DFT results

Sc4AgGa2Al [#166]; GGA-PBEsol; density of states within about 0.4 eV of the Fermi energy 0.733 states/eV per atom
LaSb2 [P4/nmm]; HSE; density of states within about 0.2 eV of the Fermi energy 0.674 states/eV per atom
MgCuIn4 [#140], Cd replacing Mg, substituted fraction x = 1/4; optB88-vdW; density of states within about 0.4 eV of the Fermi energy 0.324 states/eV per atom
YAg6Al4 [P-6m2], neutral Al vacancy (10-fold site), 33-atom cell, from the pure elements; GGA-PBEsol (remark: doubtful); defect formation enthalpy ΔHf 1.4 eV
Sn3Ge2 [#8], In replacing Sn (site 6 of 6), substituted fraction x = 1/18; r²SCAN; substitution energy E_sub -0.1 eV
Zn5IrPd10 [#71]; GGA-PBEsol; V/N 14 Å³ per atom
LaRuIn4 [#51], (001)-oriented surface, 7.4 Å thick; GGA-PBEsol; WF 3.5 eV
Mo2ReSe6 [#8], atomically thin sheet, 2 monolayers; rVV10; density of states within about 0.2 eV of the Fermi energy 0.523 states/eV per atom
CdBiS2Cl [#12]; r²SCAN+D3(BJ); orientationally averaged effective hole mass (harmonic average) 0.935 m_e
Sc2Ru3In [#65], (100)-oriented surface, 4.4 Å thick; GGA-PBEsol; density of states within about 0.2 eV of the Fermi energy 1.368 states/eV per atom
Cr2Rh5 [#15], (001)-oriented surface, 13.5 Å thick; GGA-PBEsol; density of states within about 0.2 eV of the Fermi energy 1.224 states/eV per atom; spin polarization ratio near the Fermi energy 7.81 %; largest local spin magnetic moment μ_spin 2.260 μ_B
KPtF6 (potassium hexafluoroplatinate(V)) [#166]; GGA-PBEsol; V/N 15 Å³ per atom